DFT results

Rb2Pb3O7 (space group P31m, No. 157) was studied in r2SCAN+rVV10, where its ρ equals 7.08 g/cc, its formation energy ΔEcp relative to the most competing phases equals 185 meV atom⁻¹ and its crystal binding energy relative to isolated atoms equals 3.68 eV/atom.
Within r2SCAN+U+rVV10, TlMnO(OH)3 (space group C2, No. 5) is found to have a ρ of 5.91 g/cc and a formation energy ΔEcp relative to the most competing phases of 53 meV atom⁻¹.
Within r2SCAN, Pt2TlBi (space group P-6m2) is found to have a ρ of 14.96 g/cc, a formation energy ΔEcp relative to the most competing phases of 2 meV atom⁻¹ and a DOS at EF of 0.39 per eV per atom.
FeCN2 (space group P63/mmc) was studied in r2SCAN+rVV10, where its ρ equals 3.96 g/cc and its crystal binding energy relative to isolated atoms equals 5.55 eV/atom.
Within r2SCAN, CaV2O6 (space group Cm, No. 8) (non-spin-polarized) is found to have a ρ of 3.21 g/cc and a crystal binding energy relative to isolated atoms of 5.92 eV/atom.
YMg2Ni9 (space group R-3m, No. 166) was studied in r2SCAN, where its ρ equals 7.08 g/cc, its formation energy ΔEcp relative to the most competing phases equals -5 meV atom⁻¹, its crystal binding energy relative to isolated atoms equals 4.35 eV/atom and its DOS at EF equals 0.66 per eV per atom.
PdV2Br4Cl2 (space group C2/m) was studied in r2SCAN+U+rVV10, where its ρ equals 4.53 g/cc and its formation energy ΔEcp relative to the most competing phases equals 38 meV atom⁻¹.
Within r2SCAN+U, LaCe2I2Br5 (space group I4/mmm, No. 139) is found to have a ρ of 5.29 g/cc, a formation energy ΔEcp relative to the most competing phases of 25 meV atom⁻¹ and a DOS at EF of 0.70 per eV per atom.
Within r2SCAN, Pt2Sn3 (space group P63/mmc, No. 194) is found to have a ρ of 10.51 g/cc, a crystal binding energy relative to isolated atoms of 4.68 eV/atom and a DOS at EF of 0.33 per eV per atom.
Within r2SCAN, CsPdSn4 (space group I4/mcm, No. 140) is found to have a ρ of 5.95 g/cc, a formation energy ΔEcp relative to the most competing phases of 73 meV atom⁻¹, a crystal binding energy relative to isolated atoms of 3.24 eV/atom and a DOS at EF of 0.59 per eV per atom.
Within r2SCAN+U, FeOCl (space group I41md, No. 109) is found to have a ρ of 3.69 g/cc. In experiments on FeOCl (Pmmn), the density is 3.606 g/cm³ (single crystal, X-ray density).
Within r2SCAN, SrTcRhSi2 (space group P4/nmm, No. 129) (non-spin-polarized) is found to have a ρ of 6.26 g/cc, a crystal binding energy relative to isolated atoms of 5.26 eV/atom and a DOS at EF of 0.675 per eV per atom.